Simulation summary

Task: estimate the MACE-MPA-0 (machine-learned potential) result for cobalt-site aluminum (Al_Co) in D019 WCo3 [P6_3/mmc] (1 in 18).
Answer: substitution energy 0.07 eV

Task: estimate the DFT-PBEsol result for the Mg-Sc-Au-In compound MgSc2Au4In [R-3m].
Answer: volume 18.4 Å³ per atom

Q: What does DFT-HSE06 give for La5NiTe2 (lanthanum nickel telluride) [Pbam] (remark: doubtful: it includes the strain energy of another functional's geometry)?
A: The energy of formation is -0.97 eV per atom.

Q: What does DFT (LDA) give for a (110) slab of PdAg2GaF6 (palladium silver gallium fluoride) [P-1] (12.9 Å film) (remark: doubtful: it includes the strain energy of another functional's geometry)?
A: The surface energy is 0.85 J/m².